Calculated properties

According to r²SCAN, glassy B₂O₃–SiO₂–Li₂O (56.8 mol% B₂O₃, 30.5 mol% SiO₂, 12.7 mol% Li₂O) (remark: a learned potential made the glass) has a static dielectric constant of 4.260. According to r²SCAN, a-Si0.59Al0.25Ti0.16O1.875 (remark: a learned potential made the glass) has a static dielectric constant of 6.434.